Formula, Symmetry, Theory, Remark, Formation energy [eV/atom], observed
YNi4Al, Cmmm, GGA-PBEsol, -, -0.5, -
Nb2S2Se4Sn, "P3m1, #156", r2SCAN+D3(BJ)-ATM, -, -0.8, -
GeLi2S2Se2Sr, "Fmm2, #42", HSE, -, -1.3, -
Al2Pt4ScTi, "P4/mmm, #123", r²SCAN, -, -1.1, -
AlInNa2SSe3, "P1, #1", PET-OMAD-S (machine-learned potential), -, -0.9, -
Au3BaGa, "I4mm, #107", optB88-vdW, doubtful: it includes the strain energy of another functional's geometry, -0.6, -
AuLuOS, "Cmme, #67", r2SCAN+D3(BJ), -, -2.1, -
Ba2SrPbTe2S2, P2/m, r²SCAN, -, -1.8, -
O6Si2Ti, "P-31m, #162", LDA, -, -3.2, -
F6LiTa, "Fm-3m, #225", r²SCAN, -, -3.5, -
O8P2SnSr, "C2/m, #12", r²SCAN, -, -2.6, -
TlMgScCl6, P312, r2SCAN+SOC, -, -2.1, -
Mn4RhTa, "F-43m, #216", WC, -, -0.2, -
MgNaSb, "P4/nmm, #129", HSE, doubtful: it includes the strain energy of another functional's geometry, -0.6, -
Br6PbSnTl2, "R3, #146", r²SCAN, -, -1.1, -
fluorite-type GeO2, -, LAK, -, -1.1, GeO2 (phase not stated): formation enthalpy = -538 kJ/mol (298 K)